Simulation summary

| Crystal | Space group | System | Functional | Remark | Result |
|---|---|---|---|---|---|
| Lu2Ru0.75Ti1.25O7 | Fd-3m | chemically disordered alloy | r²SCAN | - | net magnetic spin moment μ_spin 0.00 μ_B/atom |
| Ag2CdGeTe3Se | Cm | Ge vacancy | HSE | - | (2+/+) level relative to the valence band maximum 0.34 eV; (2+/+) level's depth below the conduction band minimum 0.30 eV |
| 4H-silicon carbide | - | neutral silicon-site vacancy (V_Si), site 2b at 1/3 2/3 0.25, Si-rich | r²SCAN | - | formation enthalpy 7.61 eV |
| NdBi2O4Br | P4/mmm | Bi on Nd's site, in the growth that favours it most | r2SCAN with HSE06 band edges | - | E_f(q = +1, E_F = E_VBM) -0.60 eV; E_f(q = 0, E_F = E_VBM) 0.02 eV |
| FeYC2 | Amm2 | - | r2SCAN with spin–orbit coupling | - | magnetocrystalline anisotropy constant 0.10 MJ/m³; magnetic anisotropy energy (MAE) 0.032 meV per magnetic atom |
| Na3BP2 | P21/c | interstitial B, in the growth that favours it most | r2SCAN with HSE06 band edges | further charges may be stable | E_f(q = -3, E_F = E_VBM) 8.69 eV |
| Au5Pt2Pd5 | C2/m | - | r²SCAN | - | principal EFG component V_zz at the Pt site -6.21 ×10²¹ V/m²; quadrupole asymmetry parameter for platinum 0.18 |
| AlCs6S4 | P63mc | - | r2SCAN+rVV10 | - | magnetic moment 0.00 μ_B/atom |
| LiCa2C3H | P4/mbm | phosphorus on the carbon site (P_C), site 4g at 0.36 0.86 0 | HSE | - | (+/−) level relative to the valence band maximum 0.78 eV; (+/−) level's depth below the conduction band minimum 1.21 eV |
| RuZrLi4O6 | C2 | - | r²SCAN | - | mean atoms-in-molecules (AIM) basin volume for Li 3.0 Å^3; mean atoms-in-molecules (AIM) basin volume for Zr 9.8 Å^3; mean atoms-in-molecules (AIM) basin volume for Ru 10.7 Å^3; mean atoms-in-molecules (AIM) basin volume for O 13.7 Å^3 |
| Cu2S | P43212 | - | HSE06 with spin–orbit coupling | - | S (undoped, 900 K) -757 uV/K |
| CuPt2Ni9 | P4/mmm | - | r2SCAN with spin–orbit coupling | - | platinum orbital moment m_orb for S ∥ c 0.115 Bohr magnetons; μ_orb of Pt (spins ∥ a) 0.118 Bohr magnetons |